## Ta2VO6 (P42/mnm), +2% biaxial strain in the (001) plane
EV93 results
remark: not the ground state
onset of strong absorption (10 per μm): 1.133 eV
reflectance at 589 nm: 13.77 %
refractive index at 589 nm: 1.954
extinction coefficient at 589 nm: 0.581
refractive index at 193 nm: 2.036
extinction coefficient at 193 nm: 1.370

## awaruite (Ni3Fe), (111)-plane biaxial strain: +3%
HSE06 results
magnetic moment: 1.52 μB per atom
experiment: unstrained Ni3Fe (Cu3Au type, Pm-3m): saturation moment per atom 1.2 μB (0 K, ordered state)

## monoclinic C26H12Br4FeO2S12 (C2/c), (001)-plane biaxial strain: -1%
r2SCAN+D3(BJ) results
computed band gap: 0.00 eV

## monoclinic Fe2 Ni3 Pt5 (C2/m), -1% uniaxial deformation along [010]
PBEsol results
longest distance from Ni to its first shell of neighbours: 2.795 Å
mean transverse strain: 0.398 %

## orthorhombic Ba2 O3 Zn1 (Immm)
PBEsol+D3(BJ) results
hole mass (harmonic mean over directions): 1.445 m_e

## orthorhombic molybdenum trioxide (MoO3) (Cmcm), (100)-plane biaxial strain: +1.6%
LDA results
energy relative to the unstrained cell: 3.970 meV/atom
mean in-plane stress, positive in tension: 3.322 GPa

## tetragonal Ag3 Al1 S4 (I-42m)
MACE-MPA-0 (machine-learned potential) results
volume: 22.5 Å³ per atom

## tetragonal Bi1 S2 Y2 (I4/mmm)
PBEsol results
remark: without LO-TO splitting
highest zone-center phonon: 341 cm⁻¹